First-principles data

Formula; Space group; Case; Functional; Volume [Å³ per atom]
Sn₂Cd₂SeTe₃; Pmm2; +1.2% strain applied along the [001] axis; rev-vdW-DF2; 29.1
MgZn₄O₅; P6₃mc; -; MACE-MPA-0 (machine-learned potential); 12.4